Computed values

## AgTlS2 (R-3m, No. 166)
PBEsol results
formation energy: -0.13 eV/atom

## HfZrSn2Se8 (P-1)
r2SCAN+D3(BJ) results
formation energy: -0.94 eV/atom

## Ag3Sn5 (Cm, No. 8)
r2SCAN results
formation energy: 0.17 eV/atom

## SnBi2Se2Te2 (I-4m2, No. 119)
WC results
remark: doubtful: it includes the strain energy of another functional's geometry
formation energy: -0.18 eV/atom